First-principles data

1. Mn3VCl8 [R-3m]: r2SCAN+U+rVV10 shifted to the HSE06 gap E$_{onset}$ (direct absorption, α = 1/μm) 3.95 eV, calculated excess of the optical onset over the energy gap 0.09 eV, E$_{onset}$ (direct absorption, α = 10/μm) 6.58 eV, direct optical absorption coefficient α at λ = 589 nm 0.00 per μm, photovoltaic efficiency limit of a 0.5 μm film from direct optical transitions 0.0 %
2. Co$_4$RhPt$_3$ [No. 12]: DFT (r2SCAN) average QTAIM atomic volume of Co 10.5 Å^3, average QTAIM atomic volume of Rh 14.2 Å^3, average QTAIM atomic volume of Pt 16.3 Å^3
3. AgAsTeO$_6$ [No. 163]: DFT (r2SCAN) electric field gradient V$_{zz}$ at Ag -3.85 ×10²¹ V/m², Ag quadrupolar asymmetry parameter η$_Q$ 0.00, electric field gradient V$_{zz}$ at As 1.69 ×10²¹ V/m², As quadrupolar asymmetry parameter η$_Q$ 0.00, size of the As NMR quadrupolar coupling C$_Q$ 12.7 MHz, As NQR frequency ν$_{NQR}$ (highest line) 6.37 MHz
4. C4O2SCl4 [C2/c]: r2SCAN+rVV10 m$_e$* (6° from [001]) 3.2 m_0, conduction-band effective mass along b 7.5 m_0, electron effective mass at 6° from the normal to the bc plane 9.3 m_0
5. Y$_2$Rh$_6$Si [No. 225]: DFT (r2SCAN) bulk modulus K 176 GPa
6. Li4RhSnO6 [C2]: DFT (r2SCAN) mean atoms-in-molecules (AIM) charge on Li 0.91 e, mean atoms-in-molecules (AIM) charge on Rh 1.55 e, mean atoms-in-molecules (AIM) charge on Sn 2.50 e, mean atoms-in-molecules (AIM) charge on O -1.28 e
7. LaCuZnGa$_2$ [No. 119]: DFT (r2SCAN) shear modulus G 49.1 GPa, modulus of elasticity 124 GPa, Poisson ratio 0.26, ρ 7.15 g/cm^3, bulk modulus 86.5 GPa, universal anisotropy index A^U 0.20
8. Hf4Ga3 [P6/mmm]: DFT (r2SCAN) electric field gradient V$_{zz}$ at Ga 6.13 ×10²¹ V/m², Ga quadrupolar asymmetry parameter η$_Q$ 0.92, size of the Ga NMR quadrupolar coupling C$_Q$ 25.4 MHz, Ga NQR frequency ν$_{NQR}$ (highest line) 14.4 MHz